Computed values

formula; space group; case; method; result
La3Rh2NiSn3; P-62m; -; MACE-MPA-0 (machine-learned potential); "elastic constant C44 44.64 GPa; Poisson's ratio (Hill average) 0.306; longitudinal speed of sound in a polycrystal 4.027 km/s; transverse speed of sound in a polycrystal 2.128 km/s; elastic Debye temperature 249.6 K"
Ga2B6N5P3; P3m1; -; MACE-MPA-0 (machine-learned potential); "elastic constant C44 73.22 GPa; Poisson's ratio (Hill average) 0.324; longitudinal speed of sound in a polycrystal 8.727 km/s; transverse speed of sound in a polycrystal 4.456 km/s; elastic Debye temperature 701.4 K"
Pd12Nb3Ti; P-3m1; -; SevenNet-0 (machine-learned potential); "elastic constant C44 31.88 GPa; Poisson's ratio (Hill average) 0.400; longitudinal speed of sound in a polycrystal 4.787 km/s; transverse speed of sound in a polycrystal 1.953 km/s; elastic Debye temperature 263.3 K"
IrHfLiGe; F-43m; -; HSE06; "elastic constant C44 118.6 GPa; Poisson's ratio (Hill average) 0.285; longitudinal speed of sound in a polycrystal 4.740 km/s; transverse speed of sound in a polycrystal 2.599 km/s; elastic Debye temperature 350.6 K"
Y2ScTiO6; R-3; -; SevenNet-l3i5+D3(BJ) (machine-learned potential); "elastic constant C44 39.24 GPa; Poisson's ratio (Hill average) 0.315; longitudinal speed of sound in a polycrystal 6.195 km/s; transverse speed of sound in a polycrystal 3.217 km/s; elastic Debye temperature 465.6 K"
TiTe3; P4/mmm; on the lattice of SnTe3; MACE-MPA-0 (machine-learned potential); "elastic constant C44 8.26 GPa; Poisson's ratio (Hill average) 0.322; longitudinal speed of sound in a polycrystal 2.846 km/s; transverse speed of sound in a polycrystal 1.458 km/s; elastic Debye temperature 152.2 K"
W2Nb5; R-3m; -; PET-MAD-S 1.6 (machine-learned potential); "elastic constant C44 35.61 GPa; Poisson's ratio (Hill average) 0.388; longitudinal speed of sound in a polycrystal 4.111 km/s; transverse speed of sound in a polycrystal 1.760 km/s; elastic Debye temperature 227.9 K"
Rb2ReF6; P-3m1; on the lattice of K2ReF6; PBEsol; "elastic constant C44 24.92 GPa; largest spin moment on one atom 2.315 μB; Poisson's ratio (Hill average) 0.310; longitudinal speed of sound in a polycrystal 3.632 km/s; transverse speed of sound in a polycrystal 1.905 km/s; elastic Debye temperature 257.6 K"
Pd5MnIn4; P4/mmm; on the lattice of Mg4MnPd5; SevenNet-l3i5 (machine-learned potential); "elastic constant C44 53.80 GPa; Poisson's ratio (Hill average) 0.430"
Cr2CdGeO6; R3; on the lattice of CdCr2SnO6; r2SCAN; "elastic constant C44 78.77 GPa; largest spin moment on one atom 2.676 μB; Poisson's ratio (Hill average) 0.273; longitudinal speed of sound in a polycrystal 6.805 km/s; transverse speed of sound in a polycrystal 3.802 km/s; elastic Debye temperature 566.0 K"
Ti3Co2Cu3; P-62m; -; MACE-MPA-0 (machine-learned potential); "elastic constant C44 51.49 GPa; Poisson's ratio (Hill average) 0.322; longitudinal speed of sound in a polycrystal 5.338 km/s; transverse speed of sound in a polycrystal 2.737 km/s; elastic Debye temperature 382.6 K"
magnesium antimonate; P-42_1m; on the lattice of MgBi2O6; PBEsol; "elastic constant C44 55.09 GPa; Poisson's ratio (Hill average) 0.192; longitudinal speed of sound in a polycrystal 5.596 km/s; transverse speed of sound in a polycrystal 3.454 km/s; elastic Debye temperature 480.1 K"
SnCoSc2; P4/mmm; -; MACE-MPA-0 (machine-learned potential); "elastic constant C44 34.28 GPa; Poisson's ratio (Hill average) 0.306; longitudinal speed of sound in a polycrystal 4.765 km/s; transverse speed of sound in a polycrystal 2.517 km/s; elastic Debye temperature 313.7 K"
NiCo2Fe9; P4/mmm; -; SevenNet-0 (machine-learned potential); "elastic constant C44 101.5 GPa; Poisson's ratio (Hill average) 0.397; longitudinal speed of sound in a polycrystal 5.747 km/s; transverse speed of sound in a polycrystal 2.379 km/s; elastic Debye temperature 353.8 K"
Al3Mo; P6_3/mmc; -; EAM (force field); "elastic constant C44 13.30 GPa; Poisson's ratio (Hill average) 0.345"
Zn2WMoN4; P-6m2; -; SevenNet-0 (machine-learned potential); "elastic constant C44 67.84 GPa; Poisson's ratio (Hill average) 0.377; longitudinal speed of sound in a polycrystal 6.822 km/s; transverse speed of sound in a polycrystal 3.029 km/s; elastic Debye temperature 477.5 K"